Calculated properties

ωB97M-V/SMD//B3LYP-D4 predicts that the intermediate in the aqueous cleavage of the Si-Cl bond of SiH2(SiH3)-Cl (a cluster model of silicon after a halogen's etch) by water (3 further explicit waters, in pure water, associative path; at this point: adduct) has a Si-Cl Wiberg bond order (bond to the leaving group) of 0.48, an intrinsic atomic orbital charge on the central Si of 0.70 e, an intrinsic atomic orbital charge on the leaving Cl of -0.62 e and a Si-O Wiberg bond order (new bond) of 0.38.
harmonic transition-state theory on RPBE//rev-vdW-DF2 gives the reaction SiFI3* → SiI3* + F* on Si-terminated tetragonal MoSi2(112) (remark: the path may rise further; a lower path, on which other bonds change too, may exist; the barrier may be far too high, as the path may not begin at the reactant's lowest pose; only an estimate, as no saddle converged) a log10 of the backward rate constant in s⁻¹ (300 °C, per site at unit coverages) of -8.0 and a log10 of the reaction probability per collision from the gas (300 °C) of -15.7.
PBEsol ΔSCF on HSE06 geometries predicts that an added O atom (bonded to 1 H at 1.05 Å and 1 Si at 1.57 Å with an angle of 119°; 2.8 Å into the amorphous SiO2 from the interface) at a Si dangling bond (backed by three O) with added O (charge -1; 3.0 Å into the amorphous SiO2 from the interface) in a stack of SiO2 on Si(001) (remark: atoms' shifts narrowly missed their lab check; one small model of the interface; a bond of the stack has broken) has a core-level O 1s binding-energy shift (relative to the mean line inside the amorphous SiO2 without the defect) of -2.40 eV, an initial-state part of the O 1s shift (relative to the mean line inside the amorphous SiO2 without the defect) of -2.31 eV and a final-state (screening) part of the O 1s shift (relative to the mean line inside the amorphous SiO2 without the defect) of -0.09 eV.
PBEsol on r²SCAN geometries gives Cu migration by the vacancy mechanism in VN [P-6m2] (on V's site, paired with a vacancy of V) (remark: not checked against measurements; a structure wasn't relaxed in its final electronic state; activation energies built on it missed their lab check) a migration barrier (within the (001) plane) of 2.39 eV, a upper bound on the migration barrier (in all three dimensions) of 3.17 eV and a top of the highest hop in which the guest moves (above the lowest guest-vacancy pair) of 1.37 eV.
PBE0-D3(BJ) predicts that the gas-phase reaction Zn(C2H5)Cl → Zn(C2H5) + Cl (remark: not checked against measurements) has a reaction enthalpy at 298 K of 445.4 kJ/mol and a reaction entropy at 298 K and 1 bar of 134 J/(mol K).
HSE06 predicts that W on Ga's site with added H near the interface of amorphous SiO<sub>2</sub> on amorphous InGaZnO<sub>4</sub> (model 2) (2.5 Å into the amorphous InGaZnO4 from interface 1) (remark: one site in one model; the passivant doesn't stay bonded at the defect; its depth differs with its charge) has a net spin moment (charge state +3) of 1 μB and a largest Hirshfeld spin of one atom, on In (charge state +3) of 0.42 μB.
HSE06 predicts that interstitial copper (Cu<sub>i</sub>) in α-quartz SiO<sub>2</sub> (in its lowest form at each charge) (remark: a doubtful state; not checked against measurements) has a transition level above valence band (+1/-1) of 5.76 eV, a pressure coefficient of the transition level's height above the valence band (+1/-1) of 97 meV/GPa and a pressure coefficient of the transition level's depth below the conduction band (+1/-1) of 8 meV/GPa.
rev-vdW-DF2 gives TaHCp2(NH) adsorbed on N-terminated ε-TaN(10-11) (remark: this method missed its lab check) a formation energy (against Ta(s), CH4(g), NH3(g) and H2(g)) of 6.77 eV.
r²SCAN+rVV10 gives the band of the symmetric P-H stretch of PH2 bonded to Si (one mode per cell) at the reacting site after the step PH3(g) → PH2* + H* (at an adatom and the nearest rest atom (bare Si and bare Si)) on clean Si(111)-2×2 with adatoms (1.5 nm² cell) (remark: the product may have lower forms) a harmonic wavenumber of 2350 cm-1, an anharmonic wavenumber (Morse estimate) of 2258 cm-1 and a harmonic wavenumber with D in place of H of 1685 cm-1.
PBEsol (partly with r²SCAN force constants) + T-matrix and Boltzmann transport gives antimony incorporated on the silicon sublattice (Sb<sub>Si</sub>) in zinc-blende Ge<sub>0.5</sub>Si<sub>0.5</sub> (ordered model, charge +1, no free-carrier scattering, 1e20 defects/cm³) (remark: the same calculation in r2SCAN missed its lab check on dopants that give free carriers; the real, disordered material conducts heat much less well) a mean phonon-defect scattering rate from the mass change alone (0.5 THz) of 0.021 ns⁻¹, a mean phonon-defect scattering rate from the mass change alone (1 THz) of 0.43 ns⁻¹, a mean phonon-defect scattering rate from the mass change alone (1.5 THz) of 4.0 ns⁻¹, a mean phonon-defect scattering rate from the mass change alone (2 THz) of 52 ns⁻¹, a mean phonon-defect scattering rate from the mass change alone (3 THz) of 29 ns⁻¹ and a mean phonon-defect scattering rate from the mass change alone (4 THz) of 23 ns⁻¹.
PBEsol ΔSCF on r²SCAN+rVV10 geometries gives a surface N atom (bonded to 5 Ti, and to Al of the adsorbate; 0.1 Å above the adsorbate-free surface's top heavy atom) beside intact adsorbed AlEt3 on clean TiN(100) surface (coverage 0.86 per nm²) (remark: its lab check passed, but had no case like this) a core-level N 1s binding energy (from the Fermi level, calibrated to one measured line) of 397.35 eV and a core-level N 1s binding-energy shift (relative to the substrate's own line) of -0.08 eV.
RPBE gives Al in place of Ni at the NiAl(110) / 3C-SiC(111) (Si-terminated) coincidence interface (one antisite atom per 1.16 nm², matched at 10:14 surface cells, rotated by 10.9°, SiC strained by 1.4% and -0.6%) (remark: the same calculation in r2SCAN missed its lab check; an idealized interface, with no sites tried inside the SiC; a lower, rearranged form isn't counted; a lower, rearranged form on a fracture surface isn't counted; includes a transfer of charge that parted faces wouldn't have) a Rice-Wang change in the work of separation per antisite atom (negative if embrittling) (antisite atom on the SiC fracture surface) of -0.51 eV.
rev-vdW-DF2 gives RuO<sub>3</sub>(a) → RuO<sub>2</sub>(a) + O(a) on the Ru(0001) surface with a preadsorbed oxygen density of 9.8 atoms/nm² (1.02 nm² cell) (remark: this method missed its lab check on clean surfaces' barriers; any barrier to entering the layer is left out) an energy of the transition state relative to the gas-phase reactant of -2.83 eV.
RPBE//rev-vdW-DF2 predicts that the elementary step CHNH* + * → CH* + NH* on Si-terminated Mo<sub>3</sub>Si(110) (remark: not checked against measurements) has a reaction energy (each species adsorbed separately) of -0.28 eV.
r²SCAN+rVV10 predicts that 6-atom Ti nanocluster on ML h-BN (lowest heaped or upright form) has a shortest Ti-Ti distance within the cluster of 2.33 Å, a shortest distance to a surface N atom of 2.17 Å, a net Bader charge on the cluster of 1.94 e, a net Hirshfeld spin moment on the cluster of 0.1 μB and an adhesion energy against the free cluster frozen in this shape (positive if bound) of 3.71 eV.
rev-vdW-DF2//r²SCAN+rVV10 gives the reaction Ni(dmpe)* + 2 Cl* → Ni vacancy + NiCl2(dmpe)(g) (dmpe = 1,2-bis(dimethylphosphino)ethane) at a top Ni atom (originally bonded to 5 Cl) on NiCl<sub>2</sub>(10-14) slab (1.44 nm² cell) (remark: not checked against measurements; another spin state is close in energy) a desorption energy of the etch product of 2.16 eV.